C in Fd-3m, Ge on C's site next to N on C's site, charge 0, Cs symmetry, atom: the defect's N, with 2 C and 1 Ge as neighbours by HSE06 at r2SCAN's lattice => ωE (stiffest axis, all other atoms clamped) 1069 1/cm